- w-BN, +2.4% [1-100] uniaxial strain: HSE06+BSE refractive index at 589 nm including excitonic effects 2.200; vs experiment: unstrained BN (cubic, F-43m): refractive index = 2.12
- Pb2HfZrO6 (space group P1): r²SCAN directional harmonic mean hole mass ⟨1/mh*⟩⁻¹ 0.792 m0, highest zone-center phonon frequency of the computed cell 781.9 cm^-1
- PdMn8 (space group I4/mmm): PET-OMat-S (machine-learned potential) stiffness matrix element C44 111.2 GPa, Poisson's ratio (Hill) 0.015, longitudinal acoustic velocity (polycrystalline average) 4.179 km s⁻¹, transverse elastic wave velocity in the polycrystal 2.932 km s⁻¹, Debye temperature from elastic constants 414.1 K
- TiTaNbRh (space group F-43m), in the TiTaMoRh lattice: HSE06 calculated band gap 0.00 eV
- LiO8 (space group Cm), 3 GPa: BEEF-vdW average DOS within approximately ±0.2 eV of the Fermi level 0.337 states/eV per atom
- HfTiNbSe6 (space group R3): OFR2 (remark: doubtful: it includes the strain energy of another functional's geometry) enthalpy of formation -1.17 eV atom⁻¹
- HfIn2Sn (space group I-4m2): PET-OMat-S (machine-learned potential) minimum optical phonon frequency ω_min at the Γ point (imaginary modes negative) 65.44 cm^-1
- SbAlO3 (space group R3m): PBEsol volume 11.3 Å3/atom
- ScSeCl (space group Pmmn): HSE06+D3 (remark: without LO-TO splitting) highest Γ-point phonon frequency 328 cm^-1
- VPdGeSi (space group Pmn2_1): PBEsol enthalpy of formation -0.32 eV atom⁻¹
- GaAlPSb (space group P222_1): HSE06 enthalpy of formation -0.37 eV atom⁻¹
- HfPdNi (space group I4mm): PET-OMat-S (machine-learned potential) stiffness matrix element C44 51.69 GPa, Poisson's ratio (Hill) 0.365
- Mg2CdSc6Zn3 (space group Cmmm): PBEsol minimum optical phonon frequency ω_min at the Γ point (imaginary modes negative) 67.98 cm^-1
- InGa3Te2Se2 (space group R3m): LDA minimum optical phonon frequency ω_min at the Γ point (imaginary modes negative) 21.51 cm^-1
- Cs3SeO4F (space group P-43m): SevenNet-0 (machine-learned potential) longitudinal acoustic velocity (polycrystalline average) 2.836 km s⁻¹, transverse elastic wave velocity in the polycrystal 1.496 km s⁻¹, Debye temperature from elastic constants 168.9 K
- SrCaAuSb (space group F-43m), +1.5% uniaxial strain along [100]: PET-OMAD-S (machine-learned potential) (remark: without LO-TO splitting) highest Γ-point phonon frequency 156 cm^-1
- CuAuGaBO4 (space group I-4): r²SCAN volume 10.6 Å3/atom
- In3Al3P5Sb (space group P3m1): HSE03 (remark: doubtful: the gap is so narrow that the bands may be crossed or inverted) calculated band gap 0.10 eV
- CaSn2As (space group P4/mmm), in the CaSn2Sb lattice: PBEsol average DOS within approximately ±0.2 eV of the Fermi level 0.557 states/eV per atom, mean Fermi speed 6.757 10⁵ m/s
- LiGdPtGe2 (space group I-4m2): HSE06 calculated band gap 0.00 eV
- CaV2O6 (space group C2/m): r²SCAN distance from oxygen to the closest atom in its first coordination shell 1.621 Å, maximum distance from O to its first-shell neighbors 1.986 Å
- TaB (space group Cmcm), [100]–[010] shear strain: +3%: PBEsol average DOS within approximately ±0.2 eV of the Fermi level 0.209 states/eV per atom, mean Fermi speed 6.604 10⁵ m/s, strain energy per atom 7.737 meV per atom, shear component of the stress tensor 7.475 GPa
- P4Se3O4 (space group Amm2): r2SCAN+D3(BJ) average DOS within approximately ±0.4 eV of the Fermi level 0.317 states/eV per atom
- WRu3 (space group P4/mmm): r2SCAN+SOC volume 14.2 Å3/atom
- Fr6Se2IBr (space group P-6m2), +1% isotropic strain within the (0001) plane: r²SCAN minimum optical phonon frequency ω_min at the Γ point (imaginary modes negative) -28.91 cm^-1, orientationally averaged electronic relative permittivity εr,∞ 3.134, isotropically averaged refractive index n(λ → ∞) 1.770
- Pb2Sb2O4BrCl (space group Amm2): PBEsol (remark: without LO-TO splitting) highest Γ-point phonon frequency 549 cm^-1
- Ga3B2Bi5 (space group I-4m2): r2SCAN+SOC enthalpy of formation 0.44 eV atom⁻¹
- Sr2LaYAg2Se6 (space group Cm): r²SCAN volume 27.2 Å3/atom
- FrRbAg2Te2 (space group P-3m1), 3 GPa: PET-MAD-S 1.6+D3(BJ) (machine-learned potential) minimum optical phonon frequency ω_min at the Γ point (imaginary modes negative) 38.87 cm^-1
- HfNb2Pt (space group P42/mmc), on the lattice of TiNb2Pt: LDA average DOS within approximately ±0.2 eV of the Fermi level 0.662 states/eV per atom
- MgCd4Se5 (space group R3m), +2.4% biaxial (0001) strain at constant perpendicular cell length: PBEsol minimum optical phonon frequency ω_min at the Γ point (imaginary modes negative) 25.69 cm^-1
- Sc3Rh3Ge2Si (space group P-62m): HSE06 average DOS within approximately ±0.2 eV of the Fermi level 0.238 states/eV per atom